Compound  Symmetry  System  Method  Remark  Result
the reaction NiCp2* → Ni(Cp)* + (Cp)* on Si-terminated NiSi2(111)  -  -  RPBE//rev-vdW-DF2  this method puts whole depositions too far uphill  reaction energy E<sub>rxn</sub>, non-interacting separate adsorbates -1.37 eV
Si  #227  substitutional N on the Si site at the 90° Shockley partial dislocation, Burgers vector 1/6⟨112⟩, line along ⟨110⟩, glide plane (111), core structure: glide set, with the double-period reconstruction, one defect per 15.4 Å of line  r2SCAN meta-GGA  this method missed its lab check  dislocation binding energy for a Fermi level 0.07 eV above the valence band maximum, positive if attractive 1.21 eV; dislocation binding energy for a Fermi level 0.59 eV above the valence band maximum, positive if attractive 1.35 eV
a free-standing (201) film of 8 cation layers cut from antipolar orthorhombic (Pbca) Hf0.5Zr0.5O2  -  indexed on a 10.0 × 5.2 × 5.1 Å cell, Hf and Zr in alternate planes, bare  one-shot HSE06 on r2SCAN+rVV10 orbitals and geometries  not checked against measurements; the k-mesh can miss a band edge  mean IE of the two faces 6.84 eV; mean of the top- and bottom-surface EAs 1.56 eV; theoretical E<sub>gap</sub> (counting any surface states) 5.28 eV
S at the Mo/α-Al<sub>2</sub>O<sub>3</sub> coincidence phase boundary, (110) plane of Mo against the Al-terminated (0001) plane of α-Al<sub>2</sub>O<sub>3</sub>  -  one impurity atom per 0.77 nm², near-coincidence match of 11:4 surface cells, in-plane rotation 7.1°, misfit accommodated by straining Al<sub>2</sub>O<sub>3</sub> 2.4% and -3.9%  r2SCAN meta-GGA  this method missed its lab check; an idealized interface, with no sites tried inside the Al2O3; the cell's two interfaces act on each other across the thin layer  ΔW<sub>sep</sub> per solute atom (Rice-Wang), solute on the Mo fracture surface, negative for embrittlement -1.96 eV; Δ(2γ_int), solute on the Mo fracture surface -0.41 J/m^2
the reaction Ru(C2H5)Cp(CO)2* + O* → Ru(CH3CH)Cp(CO)2* + OH* on Ru(0001) precovered with 5.0 O per nm²  -  1.59 nm² cell  optB88-vdW//rev-vdW-DF2  the same calculation in rev-vdW-DF2 missed its lab check on clean surfaces' barriers; the clean surface's cell may differ in width  change in apparent activation energy relative to the clean surface, both measured from the gas phase 0.96 eV
otherwise clean GaAs(111)B-2×2  -  reaction H* → H(g) (desorption of a radical) at a surface As adatom, with a bare neighbouring As atom, 1.66 nm² surface cell  HSE06-D3(BJ)//r2SCAN+rVV10  not checked against measurements; the surface rearranged as it relaxed  desorption energy 1.16 eV
θ-Al<sub>2</sub>O<sub>3</sub>  -  V<sub>Al</sub> defect, charge -1, spin 1, on the Al site with 4 O at a mean 1.77 Å, about C2h symmetry, nucleus: Al with 4 O at 1.73 to 1.80 Å, 3.2 Å from the atom with the most spin, mean of 2 alike  PBEsol on HSE06 geometries  the sign means little, as η is near 1  e²qQ/h of ²⁷Al -5.00 MHz
InGaZnO<sub>4</sub>  #10  (F<sub>i</sub>–F<sub>i</sub>) defect complex, Ga and Zn ordered in rows, charge -2, on the O site with 2 Ga at 1.90 Å and 2 Zn at 1.99 to 2.34 Å, atom: F with 1 Ga at 1.87 Å, 2 Zn at 1.99 to 2.18 Å and 2 O at 2.37 to 2.42 Å, part of the defect  PBEsol ΔSCF on r2SCAN geometries  such values missed their lab check, which had only other elements  F 1s core-level binding energy shift relative to substitutional F on the O site in charge state +1 -1.90 eV